Within DFT (PBEsol), the band of the antisymmetric deformation of CH3 bonded to Si (mixed with the umbrella of CH3 bonded to N; 6 modes per cell) at the reacting site after the step SiMe3(NMe2) → SiMe3* + NMe2* on clean Cu(110) (in-plane cell area of 1.1 nm²) (remark: not checked against measurements; the product may have lower forms) is found to have an infrared intensity (per cell, field normal to the surface) of 1.3 km/mol. A palladium-for-hafnium substitution in o-HfO2 [Pca21, No. 29] was studied in r2SCAN meta-GGA (remark: this charge state isn't settled), where its Bader charge of the Pd atom (defect charge +2) equals 1.47 e.